First-principles data

Task: estimate the HSE06 hybrid DFT result for CdIn2SnN4 (space group I-42m, no. 121).
Answer: calculated least direct gap 0.53 eV and calculated band gap with spin-orbit coupling 0.53 eV

Task: estimate the HSE06+D3 result for Ag2HfCl6 (space group R-3, no. 148).
Answer: calculated least direct gap 4.73 eV, calculated band gap with spin-orbit coupling 4.48 eV, density 4.70 g/cm³ and energy above competing phases -10 meV/atom

Q: What does HSE06 hybrid DFT give for Cs2TlVSe4 (space group Fddd, no. 70)?
A: The calculated least direct gap is 2.50 eV and the calculated band gap with spin-orbit coupling is 2.46 eV.

Q: What does HSE06 hybrid DFT give for TlPa3O8 (space group P-3m1, no. 164)?
A: The calculated least direct gap is 2.82 eV.

Task: estimate the HSE06 hybrid DFT result for BaSrZrWO4N2 (space group Cc, no. 9).
Answer: calculated least direct gap 3.37 eV and calculated band gap with spin-orbit coupling 2.03 eV

Task: estimate the HSE06 hybrid DFT result for SnGeTe2 (space group R3m, no. 160).
Answer: calculated least direct gap 0.76 eV

Task: estimate the HSE06 hybrid DFT result for CaAl2ThO6 (space group Pmma, no. 51).
Answer: calculated least direct gap 6.04 eV

Q: What does HSE06 hybrid DFT give for GaAlTe2 (space group R3m, no. 160)?
A: The calculated least direct gap is 1.90 eV and the calculated band gap with spin-orbit coupling is 1.26 eV.

Task: estimate the HSE06 hybrid DFT result for ErBO3 (erbium orthoborate) (space group R-3c, no. 167) (remark: 4f levels left out).
Answer: calculated least direct gap 7.32 eV and calculated band gap with spin-orbit coupling 7.06 eV

Task: estimate the HSE06 hybrid DFT result for GeW2AsSe4 (space group P-6).
Answer: calculated least direct gap 1.73 eV and calculated band gap with spin-orbit coupling 1.21 eV

Task: estimate the HSE06 hybrid DFT result for TiGe2O6 (space group P-31m).
Answer: calculated least direct gap 4.18 eV, calculated band gap with spin-orbit coupling 3.80 eV, density 5.61 g/cm³ and energy above competing phases 81 meV/atom

Q: What does HSE06 hybrid DFT give for TlGaCl6 (space group P-1)?
A: The calculated least direct gap is 1.63 eV and the calculated band gap with spin-orbit coupling is 1.64 eV.